RPBE ΔSCF on r2SCAN+rVV10 geometries predicts that a Cr atom (bonded to 2 O and 2 Cl) of gaseous dichlorodioxochromium (CrO2Cl2) (one molecule in free space) (remark: functionals disagree widely; less sure for a transition metal in a compound) has a Cr 2p3/2 XPS peak shift in binding energy, referenced to Cr with 6 bonded C neighbours in Cr(CO)₆ vapour of 4.68 eV.